amorphous Al2O3 between Ru(0001) electrodes, Al atom (bonded to 5 O at 1.80 to 1.91 Å; 3.9 Å into the amorphous Al2O3 from the electrode's outer plane) in a stack
functional: LAK ΔSCF on r²SCAN geometries
remark: atoms' shifts narrowly missed their lab check; one small model of the interface; the stack has a lower, rebuilt form; the oxide's binding energies are probably too high
Al 2p core-level binding energy referenced to EF and calibrated against one experimental peak: 74.56 eV

Ti3AlC(001)–amorphous HfO2–Ti3AlC(001) junction, Al atom (bonded to 2 O at 1.82 to 1.84 Å and 4 Ti at 2.77 to 2.87 Å; in the electrode's outer plane) in a stack
functional: PBEsol ΔSCF on r²SCAN geometries
remark: atoms' shifts narrowly missed their lab check; one small model of the interface; the stack's own moments are left out
Al 2p core-level binding energy referenced to EF and calibrated against one experimental peak: 73.06 eV

amorphous Al2O3 between TiN(001) electrodes with 5.2 more O per nm², Al atom (bonded to 5 O at 1.75 to 1.99 Å; 4.0 Å into the amorphous Al2O3 from the electrode's outer plane) in a stack
functional: r²SCAN ΔSCF
remark: atoms' shifts narrowly missed their lab check; one small model of the interface; the stack has a lower, rebuilt form; the oxide's binding energies are probably too high
Al 2p core-level binding energy referenced to EF and calibrated against one experimental peak: 74.10 eV

aluminum-doped HfO2/SiO2 on (001) silicon, Al atom (bonded to 5 O at 1.80 to 2.06 Å; 1.7 Å into the amorphous HfO2 from the SiO2/HfO2 interface nearest the channel's upper face) in a stack
functional: r²SCAN ΔSCF on HSE06 geometries
remark: atoms' shifts narrowly missed their lab check; one small model of the interface; a final state kept from drawing electrons into an empty level
E_VBM(Si) − ECL(Al 2p), calibrated to one experimental line: 75.36 eV

amorphous Al2O3 on amorphous In3GaZn2O8, mean line of the regular Al atoms inside the amorphous Al2O3 in a stack
functional: PBEsol ΔSCF on HSE06 geometries
remark: one small model of the interface
Al 2p core-level binding energy referenced to the a-In3GaZn2O8 VBM (calibrated against one experimental line): 73.21 eV

W/a-Al2O3/W junction with (110)-oriented electrodes, Al atom (bonded to 4 O at 1.76 to 1.79 Å; 5.3 Å into the amorphous Al2O3 from the electrode's outer plane) in a stack
functional: r²SCAN ΔSCF
remark: atoms' shifts narrowly missed their lab check; one small model of the interface; the stack has a lower, rebuilt form; the oxide's binding energies are probably too high
Al 2p core-level binding energy referenced to EF and calibrated against one experimental peak: 75.46 eV

Al2O3/In0.5Ga0.5As(001) stack (As-terminated substrate), mean line of the regular Al atoms inside the amorphous Al2O3 in a stack
functional: HSE06 ΔSCF
remark: one small model of the interface; the alloy is an ordered stand-in
Al 2p CEBE relative to Ev of In0.5Ga0.5As, calibrated using a single measured line: 75.68 eV

Al2O3/Al0.25Ga0.75N(0001) stack, mean line of the regular Al atoms inside the Al0.25Ga0.75N in a stack
functional: r²SCAN ΔSCF on HSE06 geometries
remark: one small model of the interface; the glass has partly ordered
Al 2p CEBE relative to Ev of Al0.25Ga0.75N, calibrated using a single measured line: 71.99 eV